formula	system	functional	remark	result
a-InGaZnO (In:Ga:Zn = 1:2:1)	O atom (bonded to 3 Ga; 2.60 Å from the defect) at interstitial H (charge -1; as H on metal; nearest metals Ga at 1.7 Å, Zn at 1.7 Å, Ga at 2.5 Å, Zn at 2.7 Å and Ga at 3.0 Å)	LAK on r²SCAN geometries	such values missed their lab check; a learned potential made the glass; usually not the lowest form at this charge; includes a lasting rearrangement of the glass	¹⁷O C_Q 5.11 MHz
a-InGaZnO (In:Ga:Zn = 5:1:3)	O atom (bonded to 2 In and 2 Zn; 3.00 Å from the defect) at an O vacancy (charge +2; the missing O was bonded to 3 In and 1 Zn; nearest metals In at 2.3 Å, In at 2.3 Å, Zn at 2.6 Å, In at 2.6 Å and In at 3.7 Å)	HSE06 on r²SCAN geometries	such values missed their lab check; a learned potential made the glass	¹⁷O C_Q -2.88 MHz
low-density non-crystalline InGaZnO$_4$ (mass density 5.53 g/cm³)	O atom (bonded to 3 In; 3.71 Å from the defect) at an O vacancy (charge +2; the missing O was bonded to 2 In and 1 Zn; nearest metals Zn at 2.8 Å, In at 2.9 Å, Zn at 3.2 Å, In at 3.3 Å and Ga at 3.6 Å)	HSE06 on r²SCAN geometries	such values missed their lab check; a learned potential made the glass	¹⁷O C_Q 4.70 MHz
a-In-Zn-O (cation ratio In:Zn = 1:1)	O atom (bonded to 2 In and 1 Zn; 1.67 Å from the defect) at interstitial H (charge -1; as a hydroxyl; nearest metals Zn at 2.5 Å, Zn at 2.5 Å, Zn at 2.6 Å, In at 2.6 Å and In at 2.6 Å)	LAK on r²SCAN geometries	such values missed their lab check; a learned potential made the glass; metals trap two of the electrons, and in HSE06 such forms are almost never as stable as charge +1	¹⁷O C_Q 3.68 MHz
a-InGaZnO (In:Ga:Zn = 1:1:4)	O atom (bonded to 1 Ga and 3 Zn; 3.04 Å from the defect) at an O vacancy (charge 0; the missing O was bonded to 1 Ga and 2 Zn; nearest metals Ga at 1.5 Å, Zn at 1.7 Å, Zn at 1.7 Å, Zn at 3.4 Å and Zn at 3.4 Å)	DFT-r2SCAN	such values missed their lab check; a learned potential made the glass	¹⁷O C_Q 2.62 MHz; electric-field-gradient (EFG) asymmetry η 0.73
a-InGaZnO (In:Ga:Zn = 5:1:6)	O atom (bonded to 4 In at 2.10 to 2.35 Å), pristine structure from quench run 4	r²SCAN with semicore states	such values missed their lab check; a learned potential made the glass	¹⁷O C_Q 3.28 MHz
a-InGaZnO (In:Ga:Zn = 4:2:3)	O atom (bonded to 2 In, 1 Ga and 1 Zn; to 2 In and 1 Ga without the defect; 2.76 Å from the defect) at an O vacancy (charge 0; the missing O was bonded to 3 In and 1 Zn; nearest metals In at 1.8 Å, Zn at 1.8 Å, In at 2.5 Å, In at 3.1 Å and Zn at 3.6 Å)	HSE06 on r²SCAN geometries	such values missed their lab check; a learned potential made the glass	¹⁷O C_Q 2.98 MHz
a-In-Zn-O (cation ratio In:Zn = 1:3)	O atom (bonded to 4 Zn; 3.26 Å from the defect) (the lower in coupling of 2 such) at an O vacancy holding one H (charge -1; as H on metal; the missing O was bonded to 1 In and 3 Zn; nearest metals Zn at 1.5 Å, Zn at 2.0 Å, Zn at 2.1 Å, In at 2.1 Å and In at 3.5 Å)	HSE06 on r²SCAN geometries	such values missed their lab check; a learned potential made the glass; it may ionize in a larger cell; metals trap two of the electrons, and in HSE06 such forms are almost never as stable as charge +1	¹⁷O C_Q -1.83 MHz
a-InGaZnO (In:Ga:Zn = 2:1:3)	O atom (bonded to 2 In and 1 Ga; 3.31 Å from the defect) at interstitial H (charge -1; as a hydroxyl; nearest metals Zn at 2.4 Å, Zn at 2.5 Å, In at 2.6 Å, In at 2.6 Å and In at 2.7 Å)	DFT-r2SCAN	such values missed their lab check; a learned potential made the glass; metals trap two of the electrons, and in HSE06 such forms are almost never as stable as charge +1; includes a lasting rearrangement of the glass	¹⁷O C_Q 4.72 MHz; electric-field-gradient (EFG) asymmetry η 0.36
a-In-Ga-O (cation ratio In:Ga = 2:1)	O atom (bonded to 4 In at 2.07 to 2.34 Å), pristine structure from quench run 2	r²SCAN with semicore states	such values missed their lab check; a learned potential made the glass	¹⁷O C_Q 2.48 MHz
a-In-Zn-O (cation ratio In:Zn = 2:1)	O atom (bonded to 2 In and 1 Zn at 1.91 to 2.15 Å), pristine structure from quench run 2	LAK on r²SCAN geometries	such values missed their lab check; a learned potential made the glass	¹⁷O C_Q 4.29 MHz
a-InGaZnO (In:Ga:Zn = 10:1:1)	O atom (bonded to 3 In; 2.89 Å from the defect) at interstitial H (charge +1; as a hydroxyl; nearest metals In at 2.5 Å, In at 2.6 Å, Zn at 2.8 Å, In at 3.1 Å and Ga at 3.3 Å)	LAK on r²SCAN geometries	such values missed their lab check; a learned potential made the glass	¹⁷O C_Q 4.04 MHz